DFT results

TaNbV2O10 [Pm] / DFT-r2SCAN / avg. distance from Nb to its 5 NNs: 1.931 Å
TaNbO5 [Pmc21] / DFT-PBE / avg. distance from Nb to its 5 NNs: 1.937 Å